Calculated properties

YGa2N3 (yttrium gallium nitride) (space group P3m1, no. 156)
functional: GW (G0W0@PBE)
theoretical lowest direct bandgap: 1.997 eV

Ta3Cr3C4 (space group P3m1)
functional: MACE-MPA-0 (machine-learned potential)
lowest q = 0 optical phonon frequency ν_opt (minus sign if imaginary): 28.30 cm-1